N diffusion along the coincidence interface of Ru(0001) with TiN(001), coincidence-site match of 16:11 surface cells, θ = 4.3°, TiN strain 3.1%, -0.2%; RPBE (remark: the same calculation in r2SCAN missed its lab check; an idealized interface); migration barrier of the interstitial N (along [2-1-10]) 1.29 eV; migration barrier of the interstitial N (along [01-10]) 1.29 eV